Calculated properties

ordered Sn0.25Ge0.25Si0.5O2 (space group Imm2, no. 44); HSE06@PBE; theoretical minimum vertical band gap 4.474 eV
YF3 (space group Immm); r2SCAN+rVV10; theoretical bandgap energy 7.8 eV
InAuS3 (space group C2/c, no. 15), +2.4% biaxial strain in the (100) plane, other dimensions held; HSE06@PBE; theoretical bandgap energy 1.3 eV
ordered Ge0.5Sn0.5VC (space group P3m1, no. 156); DFT (LDA); ρ_calc 6.004 g/cm3; average nearest-neighbour interatomic distance 2.042 Å; lattice parameter a 3.269 Å; lattice parameter c 9.481 Å; d_avg (V site to first-shell neighbours) 1.920 Å
Ru3Co2Ni3 (space group P-4m2, no. 115); DFT (PBEsol); formation enthalpy 0.1 eV/atom
In3AlGa2N6 (space group P31m, no. 157), -3% uniaxial strain along [0001]; DFT (PBEsol); lattice parameter a 5.831 Å; lattice parameter c 5.317 Å; ρ_calc 6.310 g/cm3; average nearest-neighbour interatomic distance 1.957 Å; shortest Ga–X distance (X in the first shell) 1.907 Å; longest Ga–X distance (X = first-shell neighbor) 2.034 Å
NaYF4 (sodium yttrium fluoride) (space group R-3m, no. 166); DFT (PBEsol); static k value 10
ordered Nb0.5Ta0.5 (space group Cmmm, no. 65); DFT (PBEsol) (remark: without LO-TO splitting); highest-frequency Γ mode without LO–TO splitting 171 1/cm
ordered InP0.5As0.5 (space group P-4m2, no. 115); HSEsol; theoretical minimum vertical band gap 0.567 eV
CrAsS4, sheet, +0.75% biaxial strain in its plane; SCAN (remark: not the ground state); magnetization M 0.5 Bohr magnetons per atom
MoSSe (space group P3m1, no. 156), +1.5% biaxial strain in the (0001) plane; PBE+D3(BJ); cell volume per atom 19 A^3/atom
Ni4SiGe3 (space group Pm), at 6 GPa; DFT (r2SCAN); theoretical bandgap energy 0.0 eV
ordered CuCd0.5Zn0.5O2 (space group P4/mmm, no. 123); DFT (PBEsol); elastic constant C33 216.6 GPa; elastic constant C44 49.08 GPa; isotropic Poisson ratio (VRH) 0.390; isotropic aggregate VP 5.589 km/s; transverse wave speed cT in a polycrystalline solid 2.370 km/s; θD from the mean sound velocity 365.9 K
Fe4Co3Pt (space group P4/mmm, no. 123); DFT (PBE); formation enthalpy -0.1 eV/atom
LaYO3 (lanthanum yttrium oxide) (space group P3m1, no. 156); SevenNet-l3i5+D3(BJ) (machine-learned potential) (remark: without LO-TO splitting); highest-frequency Γ mode without LO–TO splitting 483 1/cm
FeCo3 (space group P-6m2); DFT (PBEsol); cell volume per atom 11 A^3/atom